First-principles data

At the DFT-r2SCAN level, Sc₄AgAl [C2/m] shows a Sc–Ag nearest-neighbor distance of 2.95 angstrom and a Sc–Al nearest-neighbor distance of 2.95 angstrom.

According to DFT-r2SCAN, La2Co [R-3m] has a La–Co nearest-neighbor distance of 2.77 angstrom.

According to DFT-r2SCAN, Zr4Ag [C2/m] has a Zr–Ag nearest-neighbor distance of 2.97 angstrom.

At the DFT-r2SCAN level, La2Si3 [Cmcm] shows a Si–Si nearest-neighbor distance of 2.35 angstrom and a La–Si nearest-neighbor distance of 3.12 angstrom.